{"compound": "MnNbVO6", "space_group": "Pca21", "method": "r²SCAN+U", "field gradient Vzz (Mn) [×10²¹ V/m²]": 1.77, "field gradient's asymmetry (Mn)": 0.09, "quadrupole coupling size (Mn) [MHz]": 14.1, "highest NQR line (Mn) [MHz]": 4.23, "field gradient Vzz (Nb) [×10²¹ V/m²]": 8.20, "field gradient's asymmetry (Nb)": 0.28}